a (010)-oriented Ca7Ge3O2 surface (Cmmm) was studied in r²SCAN (remark: on (010), N next to Ca, H to Ge), where its r²SCAN co-adsorption energy of adjacent NH3 fragments equals -0.49 eV. Within GGA-PBEsol, MgZn2-type ZrTc2 is found to have an E_form of -0.31 eV atom⁻¹. Lu17Al6MoO36 (P1) was studied in PBE0 (remark: the magnetic order is undecided), where its largest atom-resolved magnetic moment equals 1.73 μB and its μ_0M_s equals 0.05 T. Within r²SCAN, Ba3Cu4Sb4 (C2/m) is found to have a theoretical density of 6.50 g/cm³, an energy relative to competing phases of 26 meV/atom, an E_coh of 3.58 eV atom⁻¹ and a Fermi-level density of states of 0.16 per eV per atom. Within r²SCAN, Gd12Ta3NbO28 (C2/m) (remark: the magnetic order is undecided) is found to have a magnetic moment of 0.64 μB per atom. double perovskite NaLa2RuO6 was studied in r²SCAN, where its theoretical density equals 6.20 g/cm³, its energy relative to competing phases equals -39 meV/atom and its E_coh equals 5.87 eV atom⁻¹. Y5GaSe4 (I4/m) was studied in r²SCAN, where its theoretical density equals 5.64 g/cm³, its energy relative to competing phases equals -8 meV/atom, its E_coh equals 5.19 eV atom⁻¹ and its Fermi-level density of states equals 0.30 per eV per atom. Within r²SCAN, SrLa2Sc2O7 (I4/mmm) is found to have a shear modulus G of 76 GPa and an E-modulus of 194 GPa. a (114)-oriented AgIn3As2Te2 surface (P-4m2) was studied in HSE06, as a correction to r2SCAN+rVV10, where its ionisation energy calculated with HSE06 equals 5.12 eV and its EA (HSE06) equals 4.56 eV. Within r²SCAN, a (11-20)-oriented Y3Mg2Pd3 surface (P6_3/mcm) is found to have a work function Φ of 3.21 eV. spinel HgAl2Se4 was studied in r²SCAN, where its E_form equals -0.77 eV atom⁻¹. The dilute limit of In doping in Ir3B2 (Fdd2) was studied in GGA-PBEsol, where its Ir-site substitutional solution enthalpy of In equals 0.37 eV, its ΔH_sol(In on Ir site) at saturation equals 0.69 eV and its volume change per In atom substituting for Ir equals 4.6 Å³. B2 MgAu was studied in r²SCAN, where its average vacancy-set energy equals 0.81 eV. AlGeSe (R-3m) was studied in r2SCAN+rVV10, where its calculated E_gap equals 1.06 eV. Within BEEF-vdW, on RPBE's structures, a (0001)-oriented Sc4NiIr2 surface (R-3m) is found to have an energy of adsorption E_ad of hydrogen at the BEEF-vdW level of -0.44 eV, a BEEF-vdW-computed energy of adsorption for CH3 of 0.46 eV and a hydrogen adsorption energy minus CH3 adsorption energy calculated with the BEEF-vdW functional of -0.90 eV. Tl2CdTe2 (P2_1/c) was studied in HSE, where its calculated E_gap equals 1.43 eV. Within r²SCAN, Nd2Ge2O7 (neodymium pyrogermanate) (Fd-3m) is found to have a cell volume per atom of 11.9 Å3/atom. Within r2SCAN+rVV10, SbN (antimony nitride) (P3m1) is found to have a theoretical density of 6.13 g/cm³ and an E_coh of 3.20 eV atom⁻¹. Within r²SCAN, La2AlTe (Cmcm) (remark: the magnetic order is undecided) is found to have a largest atom-resolved magnetic moment of 0.10 μB, a μ_0M_s of 0.00 T and an absolute spin polarisation at the Fermi level of 0.00 %. Within r²SCAN, Zn7Ta8VO28 (P1) is found to have a shear modulus G of 53 GPa and an E-modulus of 139 GPa. A (0001)-oriented surface of Pb3(AsO4)2 (lead(II) arsenate) (R-3m) was studied in r²SCAN, where its valence band maximum below the vacuum level equals 5.46 eV. CsCrV2O7 (P2/c) was studied in r2SCAN+rVV10, where its B_0 equals 76 GPa. alpha-PdBi2 (C2/m) was studied in GGA-PBEsol, where its magnetic moment equals 0.00 μB per atom. Within r²SCAN, Ba16Zn8OsW7O48 (Fm-3m) is found to have an E_form of -2.63 eV atom⁻¹.